{"compound": "tetragonal NiCoSi4 (100) surface", "space_group": "P4/nmm", "system": "5.6 Å film", "method": "DFT-LDA", "remark": "doubtful: it includes the strain energy of another functional's geometry", "surface energy [J m⁻²]": 1.93}
{"compound": "RuRh", "space_group": "C2", "system": "(100) surface, 12.6 Å film", "method": "PET-OMAD-S (machine-learned potential)", "surface energy [J m⁻²]": 3.00}
{"compound": "rhombohedral CdLi4P2 (11-20) surface", "space_group": "R-3m", "system": "4.4 Å film", "method": "BLYP", "surface energy [J m⁻²]": 0.40}
{"compound": "body-centered cubic Ta (110) surface", "system": "18.8 Å film", "method": "MACE-MPA-0 (machine-learned potential)", "surface energy [J m⁻²]": 2.21, "lab value": "Ta (Im-3m): mean surface energy 2.5 J/m² (solid at melting point)"}
{"compound": "MnP-type PdSi (001) surface", "system": "12.4 Å film", "method": "SevenNet-l3i5 (machine-learned potential)", "surface energy [J m⁻²]": 1.22}
{"compound": "rhombohedral NiVF (11-20) surface", "space_group": "R3m", "system": "3.9 Å film", "method": "PET-OMAD-S (machine-learned potential)", "surface energy [J m⁻²]": 1.47}
{"compound": "monoclinic MoTaV2C4 (010) surface", "space_group": "C2/m", "system": "6.0 Å film", "method": "vdW-DF-cx", "remark": "doubtful: it includes the strain energy of another functional's geometry", "surface energy [J m⁻²]": 3.49}
{"compound": "orthorhombic BiCuTeSe (010) surface", "space_group": "Pmc21", "system": "8.7 Å film", "method": "PW91", "remark": "doubtful: it includes the strain energy of another functional's geometry", "surface energy [J m⁻²]": 0.14}
{"compound": "orthorhombic MgSiAs2 (010) surface", "space_group": "Pna21", "system": "12.6 Å film", "method": "DFT (PBEsol)", "remark": "doubtful: it includes the strain energy of another functional's geometry", "surface energy [J m⁻²]": 0.58}
{"compound": "orthorhombic InNi2Sb (100) surface", "space_group": "Pmn21", "system": "3.8 Å film", "method": "DFT (PBE)", "surface energy [J m⁻²]": 0.83}
{"compound": "trigonal CuCo (10-10) surface", "space_group": "P-3m1", "system": "8.6 Å film", "method": "MACE-MPA-0 (machine-learned potential)", "surface energy [J m⁻²]": 1.78}
{"compound": "monoclinic TiZrO4 (001) surface", "space_group": "P2/c", "system": "10.2 Å film", "method": "DFT (PBEsol)", "surface energy [J m⁻²]": 1.10}